Within GGA-PBEsol, the tetragonal intermetallic VPtGa (110) surface (I4mm, no. 107) (9.8 Å slab) is found to have a density of states within about 0.2 eV of the Fermi energy of 0.745 states/eV per atom.
Within r2SCAN+SOC, the (110) surface of NbRuRhAl (P4mm) (8.5 Å film) is found to have a density of states within about 0.2 eV of the Fermi energy of 0.531 states/eV per atom.
Within SG4, the triclinic gold indium silicide Au4InSi (100) surface (P-1, no. 2) (13.4 Å slab) (remark: doubtful: the cells may differ in a second way, such as a distortion that only some of them made, so their differences needn't come from the stated change) is found to have a density of states within about 0.2 eV of the Fermi energy of 0.333 states/eV per atom.
the tetragonal intermetallic Ca3Ag2 (101) surface (P4/mbm, no. 127) (11.4 Å slab) was studied in GGA-PBEsol, where its density of states within about 0.2 eV of the Fermi energy equals 0.710 states/eV per atom.
Within GGA-PBEsol, a (010) film of intermetallic InSn5 (film thickness ca. 14 Å, Miller indices {110} in the underlying tetragonal lattice, Si substitution at the outermost Sn positions) is found to have a density of states within about 0.2 eV of the Fermi energy of 0.467 states/eV per atom.
The (100) surface of FePt4Pd4 (I4/mmm) (8.2 Å film) was studied in HSE06 hybrid DFT, where its density of states within about 0.2 eV of the Fermi energy equals 0.390 states/eV per atom, its spin polarization P close to the Fermi level equals -42.88 % and its maximum local spin moment equals 3.830 μB.
monoclinic intermetallic Mg2Pd4Sn3 (C2/m, no. 12) was studied in GGA-PBEsol, where its density of states within about 0.2 eV of the Fermi energy equals 0.349 states/eV per atom.
Within GAM, the rhombohedral intermetallic Zr6RuIn (10-10) surface (R-3, no. 148) (11.7 Å slab) is found to have a density of states within about 0.2 eV of the Fermi energy of 1.264 states/eV per atom.